formula	symmetry	theory	result
CaZnTi₂O₆	P4₂/nmc, #137	r²SCAN with independent particles and HSE06's gap	electronic permittivity by independent particles 5.26; Abbe number 18.0; spread of the onset of absorption between polarisations 0.27 eV; limiting solar efficiency of a film 500 nm thick 0.4 %; absorption coefficient at 589 nm 0.00 per μm
Cd₂ZnTe₃	Cmc2₁, #36	r²SCAN+rVV10 with independent particles and r²SCAN+rVV10's gap	electronic permittivity by independent particles 7.74; spread of the onset of absorption between polarisations 0.11 eV